formula	symmetry	functional	result
monoclinic sodium cerium oxide (Na5CeO4)	#12	r²SCAN+U	Bader partial charge averaged over Na sites 0.70 e; Bader partial charge averaged over Ce sites 2.25 e; Bader partial charge averaged over O sites -1.44 e
ScAlB4	Cmmm	DFT (r2SCAN)	Bader partial charge averaged over Sc sites 1.64 e; Bader partial charge averaged over Al sites 2.28 e; Bader partial charge averaged over B sites -0.98 e
rhombohedral sodium erbium oxide (NaErO2)	#166	DFT (r2SCAN)	Bader partial charge averaged over Na sites 0.86 e; Bader partial charge averaged over Er sites 2.11 e; Bader partial charge averaged over O sites -1.48 e
triclinic C21H14N2O2	#2	r²SCAN+rVV10	Bader partial charge averaged over C sites 0.04 e; Bader partial charge averaged over H sites 0.08 e; Bader partial charge averaged over O sites -0.51 e; Bader partial charge averaged over N sites -0.49 e
monoclinic lithium strontium lanthanum telluride (LiSr2LaTe4)	#10	r²SCAN+rVV10	Bader partial charge averaged over Li sites 0.92 e; Bader partial charge averaged over Sr sites 1.47 e; Bader partial charge averaged over La sites 1.76 e; Bader partial charge averaged over Te sites -1.40 e
tetragonal Bi2CmO4Br	#123	DFT (r2SCAN)	Bader partial charge averaged over Bi sites 1.86 e; average QTAIM charge on Cm 2.17 e; Bader partial charge averaged over O sites -1.29 e; Bader partial charge averaged over Br sites -0.73 e
La2PtSn3	Pmm2	DFT (r2SCAN)	Bader partial charge averaged over La sites 1.53 e; Bader partial charge averaged over Pt sites -1.43 e; Bader partial charge averaged over Sn sites -0.55 e
tetragonal Y2CrZnAs2O2	#115	DFT (r2SCAN)	Bader partial charge averaged over Y sites 2.14 e; Bader partial charge averaged over Cr sites 0.82 e; Bader partial charge averaged over Zn sites 0.38 e; Bader partial charge averaged over As sites -1.31 e; Bader partial charge averaged over O sites -1.43 e